Computed values

Co₃NiAl₆ (space group Amm2) / DFT (PBEsol) / volume: 12.2 Å³ per atom
La₄RhLi₂In (space group R3̄m) / MACE-MPA-0 (machine-learned potential) (remark: without LO-TO splitting) / highest zone-center phonon frequency: 263 cm⁻¹
Y₃Pt₂Ni₃ (space group P6̄2m) / SevenNet-0 (machine-learned potential) / shear modulus (Hill average): 29.40 GPa / Young's modulus (Hill average): 81.58 GPa / elastic constant C11: 156.5 GPa / elastic constant C12: 117.5 GPa / elastic constant C13: 93.04 GPa / elastic constant C33: 167.2 GPa
K3SeO4F (space group I4/mcm) / DFT (PBEsol) / volume: 16.7 Å³ per atom
NdNiAl2 (space group Cmcm), -1% uniaxial strain along [001] / DFT (PBEsol) / longest distance from Al to its first shell of neighbours: 2.782 Å
AgAuGa₂Se₄ (space group Fmm2) / optPBE-vdW (remark: doubtful: it includes the strain energy of another functional's geometry) / energy relative to the I-4 order: 28.57 meV/atom
Mg5Co6Al (space group Immm) / PBEsol+SOC / calculated band gap: 0.00 eV
B₅SbAs₄ (space group R3m) / SCAN / hole mass (harmonic mean over directions): 0.273 m_e
Hf5Mn4Co (space group P4/mmm), on the lattice of Hf5Ru4Co / DFT (PBEsol) / density of states within about 0.2 eV of the Fermi level: 0.988 states/eV per atom / spin polarisation near the Fermi level: -64.24 % / largest spin moment on one atom: 1.084 μB
Ti2WPt3 (space group P3m1), at 6 GPa / EAM (force field) / volume: 15.7 Å³ per atom
TaMoCo₅Pt (space group C2) / PBEsol+DMFT / calculated band gap: 0.00 eV
stannite-type Cu₂CdSnTe₄, +3% uniaxial deformation along [100], cell otherwise fixed / SOGGA / energy relative to the unstrained cell: 5.267 meV/atom / uniaxial stress, positive in tension: 1.976 GPa